With LAK on r2SCAN geometries, we obtain for rutile GeO$_{2}$ (P42/mnm) doped with Nb on 4.17% of the Ge sites (1.5×10²¹ cm⁻³) (neutral dopants in a periodic supercell, undoped r2SCAN lattice parameters, without SOC) (remark: not checked against measurements) a mean energy of the majority-spin Nb d level in the conduction band (above the valence band edge) of 4.20 eV, a bottom of the majority-spin Nb d level in the conduction band (above the valence band edge) of 3.98 eV, a top of the majority-spin Nb d level in the conduction band (above the valence band edge) of 4.41 eV, a filling of the majority-spin Nb d level in the conduction band of 0.0 % and a share on Nb of the majority-spin Nb d level in the conduction band of 73 %.